DFT results

Within r2SCAN meta-GGA, zirconium on the hafnium site in HfCu4Zn (No. 216) (site fraction 1/4) is found to have a lattice constant a of 6.855 Å, a mean distance from the doped site to its 16 nearest neighbours of 2.884 Å and a change in volume per atom of 0.360 %. Ba2NbN3 (No. 15) was studied in PET-MAD-S 1.6 (machine-learned potential), where its volume equals 20.1 Å³/atom. Within r2SCAN meta-GGA, the (110) face of CsCl-type GdAl (7.6 Å thick layer) is found to have a surface energy of 1.04 J/m2. The (11-20) surface of KPtF6 (R-3m) (11.4 Å film) was studied in SOGGA, where its density of states within about 0.2 eV of the Fermi level equals 1.485 states/eV per atom. The neutral zinc vacancy (site 1 of 5) in Cd2Zn5S7 (No. 160) (42-atom cell, μi = μi(pure element)) was studied in r2SCAN meta-GGA, where its formation energy equals 4.51 eV. Sc6ZnGeN8 (No. 111) was studied in HSE06 hybrid DFT, where its calculated widest gap near the Fermi level equals 3.004 eV and its calculated gap between filled and empty levels equals 3.004 eV. Ca3PtZn3 (No. 2) was studied in rev-vdW-DF2, where its density of states within about 0.4 eV of the Fermi level equals 0.601 states/eV per atom. Neutral lithium at an interstitial site in FePO4 (No. 2) (supercell of 36 atoms) was studied in r2SCAN+rVV10, where its calculated widest gap near the Fermi level equals 2.011 eV and its calculated gap between filled and empty levels equals 0.000 eV. Within PET-OMat-S (machine-learned potential), a neutral Ir vacancy in IrAsTe (Pmn21) (24-atom cell, from the pure elements) is found to have a formation energy of 2.60 eV. Within HSE06 hybrid DFT, the neutral boron vacancy in Ti3B2 (No. 127) (supercell size: 30 atoms, chemical potential limit: B-rich) (remark: doubtful: it includes the strain energy of another functional's geometry) is found to have a formation energy of 2.90 eV. RaPo (No. 225) was studied in DFT (PBEsol) (remark: without LO-TO splitting), where its highest zone-center phonon equals 70 cm-1. Zr4ZnO2 (P21/m) was studied in r2SCAN meta-GGA, where its density of states within about 0.4 eV of the Fermi level equals 0.465 states/eV per atom. Within DFT (PBEsol), La3YPo4 (No. 221) (remark: doubtful: the cell and its end members may not have kept one structure) is found to have an energy of mixing from LaPo and YPo in the Fm-3m structure of 17.84 meV/atom. Within HSE06 hybrid DFT, the (010) face of NaAlSe2 (No. 15) (8.8 Å thick layer) is found to have a mean distance to the nearest neighbour of 2.544 Å, a distance between the film's outermost nuclei of 7.138 Å and a shortest distance between two atoms of 2.393 Å. Within HSE06 hybrid DFT, the neutral cobalt vacancy (site 2 of 3) in Co6NiSi7 (No. 12) (supercell of 28 atoms) is found to have a density of states within about 0.4 eV of the Fermi level of 0.184 states/eV per atom, a spin polarisation near the Fermi level of -9.94 %, a net spin moment of the cell of 8.156 μB and a largest spin moment on one atom of 1.175 μB. The (10-10) surface of Sc3RuRh2Ga3 (P-62m) (12.6 Å film) was studied in r2SCAN meta-GGA, where its surface energy equals 1.74 J/m2. Within DFT (PBEsol), Ta3Co5 (Cmmm) is found to have a lattice constant a of 6.885 Å, a lattice constant b of 7.731 Å, a lattice constant c of 3.829 Å, a density of 13.65 g/cm³, a mean distance to the nearest neighbour of 2.510 Å and a mean distance from Ta to its 12 nearest neighbours of 2.651 Å. Within MS1, the (11-20) face of TlTaF6 (No. 166) (3.9 Å thick layer) (remark: doubtful: it includes the strain energy of another functional's geometry) is found to have a surface energy of 0.07 J/m2. Within r2SCAN+D3(BJ)-ATM, the (010) face of Mg2CdO3 (No. 9) (15.1 Å thick layer) is found to have a surface energy of 1.40 J/m2. Neutral copper at an interstitial site in LiCa2NTe (No. 123) (30-atom cell, μi = μi(pure element)) was studied in DFT-LDA (remark: doubtful: it includes the strain energy of another functional's geometry), where its formation energy equals 2.00 eV. Within OFR2, Fe2Al (No. 164) is found to have a density of states within about 0.2 eV of the Fermi level of 0.477 states/eV per atom, a mean Fermi velocity of 5.046 10⁵ m/s, a spin polarisation near the Fermi level of -15.09 % and a largest spin moment on one atom of 2.232 μB. Silicon on the carbon site (site 2 of 2) in HfNb2Ti3C6 (No. 12) (site fraction 1/18) was studied in OFR2 (remark: doubtful: it includes the strain energy of another functional's geometry), where its substitution energy equals 3.30 eV. Within r2SCAN+rVV10, the (11-20) face of Pb2TaRuO6 (No. 148) (11.3 Å thick layer) is found to have an ionization potential of 4.68 eV. Within r2SCAN meta-GGA, a neutral Ni vacancy (next to 6 Cu and 6 Ni) in Ni3AgCu4 (Pmm2) (32-atom cell) is found to have a mean outward shift of the defect site's first shell of neighbours of -0.023 Å and a largest shift of a host atom of 0.053 Å.